DFT results

crystal; symmetry; method; result
8H-barium manganese trioxide; No. 194; r²SCAN+U; "centroid of the Ba-projected phonon DOS 101 cm-1; centroid of the Mn-projected phonon DOS 334 cm-1; centroid of the O-projected phonon DOS 419 cm-1"
CuCr3(PO4)4; Pm; r²SCAN+U; "centroid of the Cu-projected phonon DOS 217 cm-1; centroid of the Cr-projected phonon DOS 306 cm-1; centroid of the P-projected phonon DOS 619 cm-1; centroid of the O-projected phonon DOS 528 cm-1"
Na4SiO4; P-1; DFT (r2SCAN); "centroid of the Na-projected phonon DOS 212 cm-1; centroid of the Si-projected phonon DOS 575 cm-1; centroid of the O-projected phonon DOS 442 cm-1"
AgZnInF6; No. 163; DFT (r2SCAN); "centroid of the Ag-projected phonon DOS 81 cm-1; centroid of the Zn-projected phonon DOS 186 cm-1; centroid of the In-projected phonon DOS 175 cm-1; centroid of the F-projected phonon DOS 278 cm-1"